ωB97M-V//ωB97X-D3(BJ) predicts that gaseous ZnH (name: zinc monohydride) has a Zn 4s component of the MO hosting the attached electron after geometry relaxation of the anion of 42 %, a H 1s component of the MO hosting the attached electron after geometry relaxation of the anion of 38 %, a weight of the relaxed anion's excess-electron orbital outside the span of the occupied free-atom shells of 20 % and an rms radius of the added electron's orbital at the anion equilibrium geometry of 2.2 Å.

ωB97M-V//ωB97X-D3(BJ) predicts that gaseous ZnMe(OtBu) (name: (tert-butoxo)(methyl)zinc) (remark: the ion is at best metastable) has a Zn 4s component of the MO hosting the attached electron after geometry relaxation of the anion of 44 %, a C 2p component of the MO hosting the attached electron after geometry relaxation of the anion of 11 %, a C 2s component of the MO hosting the attached electron after geometry relaxation of the anion of 5 %, a weight of the relaxed anion's excess-electron orbital outside the span of the occupied free-atom shells of 34 % and an rms radius of the added electron's orbital at the anion equilibrium geometry of 2.5 Å.